DFT results

According to RPBE on r²SCAN+rVV10 geometries, one Cr atom on free-standing monolayer 1H-MoS2 with one S vacancy in the upper face, at 6% biaxial tension (remark: not checked against measurements; from below, a trap on the path costs more to leave) has a penetration barrier from above, relative to the landing site of 1.01 eV and an activation energy for passing through the sheet from below, starting from the landing site of 0.33 eV.